InAlSb2 [No. 160], under biaxial strain of +2% in the (0001) plane by PBEsol => strain energy 7.649 meV/atom, average in-plane stress (σxx + σyy)/2 (tensile > 0) 1.872 GPa
TaNi4Al5 [No. 123], under biaxial strain of +1.5% in the (001) plane by r2SCAN => strain along the (001) plane normal -1.618 %
CaGa4O7 [No. 15], ε_[100] = +1.6%, uniaxial by HSE06 => calculated band gap 4.45 eV
Li2TiBr6 [No. 162] by rev-vdW-DF2 => elastic stiffness constant C13 4.51 GPa, elastic stiffness constant C33 26.04 GPa, elastic stiffness constant C44 5.20 GPa, ν (Hill average) 0.252
SbAlPAs [No. 8] by r2SCAN => density ρ 4.251 g/cm³, mean NN distance 2.462 Å, a 19.71 Å, unit-cell edge length b 3.960 Å, length of lattice vector c 8.223 Å, β (conventional cell) 111.6 degrees
EuNiSn3 [No. 107] by PET-OMat-S (machine-learned potential) => elastic stiffness constant C44 10.36 GPa, ν (Hill average) 0.366, vL (polycrystal) 3.332 km/s, polycrystalline transverse sound velocity 1.533 km/s, θD from the mean sound velocity 177.2 K
C10H10Br2N2Pd [No. 12], under biaxial strain of -1% in the (100) plane by rVV10 => calculated band gap 1.76 eV
Na2SnBr4 [No. 65] by WC => volume 30.9 A^3/atom